Calculated properties

L12-ordered CuAu3, germanium dopant on a copper site, 1/8 substitution; LDA; D(E) averaged from about 0.4 eV below to about 0.4 eV above EF: 0.330 states/eV per atom
Zr4NbCN4 [R-3m], neutral C-on-N antisite (next to 6 Zr), 30-atom cell; r2SCAN; D(E) averaged from about 0.4 eV below to about 0.4 eV above EF: 0.297 states/eV per atom
ZnLaSi [F222]; SOGGA; D(E) averaged from about 0.4 eV below to about 0.4 eV above EF: 0.548 states/eV per atom
PtRu2Nb [P4/mmm], neutral platinum-on-niobium antisite, 32 atoms/cell; r²SCAN+SOC; D(E) averaged from about 0.4 eV below to about 0.4 eV above EF: 0.810 states/eV per atom
Al4Pt2WTi [Pmm2], neutral platinum-on-aluminum antisite (site 4 of 4), 32 atoms/cell; OFR2; D(E) averaged from about 0.4 eV below to about 0.4 eV above EF: 0.624 states/eV per atom
Zn3Au4Ni [P4/mmm]; r2SCAN; D(E) averaged from about 0.4 eV below to about 0.4 eV above EF: 0.417 states/eV per atom
GaIr7 [Fm-3m]; LDA; D(E) averaged from about 0.4 eV below to about 0.4 eV above EF: 0.862 states/eV per atom
Al5Ni2Rh2Ir [R3m], silicon dopant on an aluminum site (next to 1 Ir, 1 Ni and 6 Rh), 5% Si substitution; OFR2; D(E) averaged from about 0.4 eV below to about 0.4 eV above EF: 0.403 states/eV per atom
SnSi5 [Cmc21], neutral interstitial tin, 36 atoms/cell; WC; D(E) averaged from about 0.4 eV below to about 0.4 eV above EF: 0.200 states/eV per atom
In2Zr8TiHf [C2/m]; TM; D(E) averaged from about 0.4 eV below to about 0.4 eV above EF: 1.222 states/eV per atom
V15Ru [Pm-3m], neutral V vacancy (site 4 of 4), 32-atom cell; r²SCAN+SOC; D(E) averaged from about 0.4 eV below to about 0.4 eV above EF: 1.332 states/eV per atom
ZrYN2 [P4/mmm], neutral zirconium-on-yttrium antisite, 32 atoms/cell; PBEsol; D(E) averaged from about 0.4 eV below to about 0.4 eV above EF: 0.252 states/eV per atom
InSnAu4Sb2Bi4 [Pm]; optB88-vdW; D(E) averaged from about 0.4 eV below to about 0.4 eV above EF: 0.382 states/eV per atom
Mo3Ta2 [I4/mmm], vanadium dopant on a molybdenum site (14-fold site), 1/15 substitution; PBEsol; D(E) averaged from about 0.4 eV below to about 0.4 eV above EF: 0.611 states/eV per atom
D88 Ti5Si3, iron dopant on a silicon site, 1/12 substitution; HSE06; D(E) averaged from about 0.4 eV below to about 0.4 eV above EF: 0.475 states/eV per atom
Cr2C [R-3m], phosphorus dopant on a carbon site, 8.33% P substitution; MS-B86bl; D(E) averaged from about 0.4 eV below to about 0.4 eV above EF: 0.852 states/eV per atom
V4Cr3Ru [Pmmm], neutral V vacancy (next to 6 Cr, 2 Ru and 6 V), 32-atom cell; r2SCAN; D(E) averaged from about 0.4 eV below to about 0.4 eV above EF: 0.791 states/eV per atom
ZnSc2Mg [P4mm]; HISS; D(E) averaged from about 0.4 eV below to about 0.4 eV above EF: 0.574 states/eV per atom
SnNbS2Se2 [P-3m1], vanadium dopant on a tin site, 1/4 substitution; r²SCAN+rVV10; D(E) averaged from about 0.4 eV below to about 0.4 eV above EF: 0.361 states/eV per atom; largest local spin magnetic moment μ_spin: 1.586 μB
Pd6Ag5Bi [Cmmm]; PBEsol; D(E) averaged from about 0.4 eV below to about 0.4 eV above EF: 0.353 states/eV per atom; isotropic shear modulus μ (Hill approximation): 43.93 GPa; polycrystalline Young's modulus (Hill): 120.0 GPa; Poisson's ratio from the Hill-averaged bulk and shear moduli: 0.366; aggregate compressional wave velocity VP: 4.175 km/s; shear sound speed (polycrystalline): 1.921 km/s
BaPt2As2 [I4/mmm], Ge substituting for As, 1 in 10; mBEEF; D(E) averaged from about 0.4 eV below to about 0.4 eV above EF: 0.436 states/eV per atom
CuBaO2 [P3121], neutral oxygen vacancy, 36 atoms/cell; r²SCAN+D3(BJ); D(E) averaged from about 0.4 eV below to about 0.4 eV above EF: 0.504 states/eV per atom
Zr3Zn3N [Fd-3m], Sb substituting for Zn (12-fold site), 1 in 12; HISS; D(E) averaged from about 0.4 eV below to about 0.4 eV above EF: 0.465 states/eV per atom
1T-ZrTe2, lead dopant on a zirconium site, 1/9 substitution; HSE06+D3(BJ); D(E) averaged from about 0.4 eV below to about 0.4 eV above EF: 0.274 states/eV per atom